{"formula": "La6GeTe3S2", "sg": "C2/m", "case": "I substituting for Te (site 2 of 2), 1 in 9", "xc": "DFT-r2SCAN", "lattice constant a [Å]": 7.574, "lattice constant b [Å]": 13.09, "lattice constant c [Å]": 7.869, "mean distance from the doped site to its 6 nearest neighbours [Å]": 3.369, "change in volume per atom [%]": 0.138}
{"formula": "Zr6PdIn", "sg": "Pm-3", "case": "neutral Zr-on-In antisite, 32-atom cell, from the pure elements", "xc": "r2SCAN+SOC", "remark": "doubtful: it includes the strain energy of another functional's geometry", "defect formation energy [eV]": 1.65}
{"formula": "tetragonal Ba4SnP", "sg": "P4/mmm, no. 123", "case": "(101) face, 4.6 Å slab", "xc": "HISS+SOC", "remark": "doubtful: it includes the strain energy of another functional's geometry", "surface energy [J/m²]": 0.34}
{"formula": "ZrTiSi", "case": "(001) film, about 7 Å thick (on the ordered crystal's own axes), with V for the outermost Zr", "xc": "DFT-r2SCAN", "remark": "doubtful", "net moment [μB per atom]": 0.34}
{"formula": "cubic IrPtSi", "sg": "F-43m, no. 216", "case": "Si_i^0, 48-atom host supercell", "xc": "HISS", "density of states within about 0.4 eV of the Fermi level [states/eV per atom]": 0.188}
{"formula": "MgCu2SiS4", "sg": "Pmn21", "case": "W substituting for Cu, 1 in 8", "xc": "mBEEF", "net spin moment of the cell [μB]": 1, "largest spin moment on one atom [μB]": 0.637}
{"formula": "FeGa2Al6", "case": "(10-10)-oriented film, thickness ≈ 12 Å, indices referred to the ordered cell, Tl substituted for the outermost Al", "xc": "PBEsol+DMFT", "largest lasting moment of a d shell in the paramagnet [μB]": 0.410, "largest instantaneous moment of a d shell [μB]": 1.675, "mass enhancement of the quasiparticles": 1.318}
{"formula": "monoclinic Nb2Te3", "sg": "P2_1/m, no. 11", "case": "(010) face, 5.4 Å slab", "xc": "DFT-r2SCAN", "surface energy [J/m²]": 0.50}
{"formula": "orthorhombic SrPd12", "sg": "Immm, no. 71", "case": "v_Pd^0 (site 1 of 3), 26-atom host supercell", "xc": "DFT-PBEsol", "density of states within about 0.4 eV of the Fermi level [states/eV per atom]": 1.409}
{"formula": "triclinic SrMg5SeS5", "sg": "P1, no. 1", "xc": "PET-OMAD-S (machine-learned potential)", "transverse speed of sound in a polycrystal [km/s]": 3.680, "elastic Debye temperature [K]": 452.2}
{"formula": "rhombohedral TaNb4Ti2C7", "sg": "R-3m, no. 166", "case": "N_C (next to 6 Ti), with 4.76% nitrogen", "xc": "r2SCAN+rVV10+SOC", "density of states within about 0.4 eV of the Fermi level [states/eV per atom]": 0.313}
{"formula": "monoclinic SnSi4", "sg": "C2/m, no. 12", "case": "Bi_Sn, substitution level 1/6", "xc": "mBJ", "theoretical widest gap near the Fermi level [eV]": 0.735, "theoretical gap between filled and empty levels [eV]": 0.000}
{"formula": "tetragonal TiAgCuAl9", "sg": "P4mm, no. 99", "case": "Sn_Al (next to 8 Al, 2 Cu and 2 Ti), substitution level 1/36", "xc": "DFT-HSE06", "substitution energy [eV]": 0.65}
{"formula": "Ti2Ir3Sn2", "sg": "R3m", "case": "(11-20) surface, 4.4 Å film", "xc": "PET-OMat-S (machine-learned potential)", "surface energy [J/m²]": 1.31}
{"formula": "tetragonal Ag8Al", "sg": "I4/mmm, no. 139", "case": "(001) face, 6.1 Å slab", "xc": "HISS", "remark": "doubtful: the k-mesh, or the interpolation on it, may be too coarse", "density of states within about 0.2 eV of the Fermi level [states/eV per atom]": 0.255}
{"formula": "tetragonal YTaGe", "sg": "I4/mmm, no. 139", "case": "Ge_Ta^0, 30-site supercell, all Δμ = 0 relative to the elemental phases", "xc": "r2SCAN+SOC", "remark": "doubtful: it includes the strain energy of another functional's geometry", "defect formation energy [eV]": 0.15}
{"formula": "tetragonal ZnSnBi2", "sg": "I-42d, no. 122", "case": "(110) face, 9.1 Å slab", "xc": "DFT-PBEsol", "surface energy [J/m²]": 0.42}
{"formula": "triclinic CuV2O6", "sg": "P-1, no. 2", "case": "(110) face, 9.6 Å slab", "xc": "DFT-HSE06", "theoretical band gap [eV]": 3.09}
{"formula": "monoclinic Mg3Cd2Zn2O7", "sg": "Cm, no. 8", "case": "Cd_Zn^0 (site 2 of 2), 42-site supercell, all Δμ = 0 relative to the elemental phases", "xc": "DFT-PBEsol", "defect formation energy [eV]": 1.03}
{"formula": "orthorhombic Mg8Pt2Bi3", "sg": "Cmmm, no. 65", "xc": "DFT-PBEsol", "density of states within about 0.4 eV of the Fermi level [states/eV per atom]": 0.328}
{"formula": "rhombohedral KInSbH", "sg": "R3m, no. 160", "case": "(11-20) face, 9.1 Å slab", "xc": "PET-OMat-S+D3(BJ) (machine-learned potential)", "surface energy [J/m²]": 0.46}
{"formula": "L10 AuCu", "case": "vanadium at the Au position, substitution level 1/16", "xc": "DFT-PBEsol", "density of states within about 0.4 eV of the Fermi level [states/eV per atom]": 0.371, "spin polarisation near the Fermi level [%]": 10.38, "net spin moment of the cell [μB]": 2.797, "largest spin moment on one atom [μB]": 2.017}
{"formula": "monoclinic NbO2", "sg": "P2_1/c, no. 14", "case": "(001) face, 10.1 Å slab", "xc": "DFT-PBEsol", "electron affinity [eV]": 4.30}
{"formula": "orthorhombic Sc2CoAs", "sg": "Amm2, no. 38", "case": "(110) face, 7.8 Å slab", "xc": "r2SCAN+rVV10", "remark": "doubtful: the gap is so narrow that the bands may be crossed or inverted", "theoretical band gap [eV]": 0.11}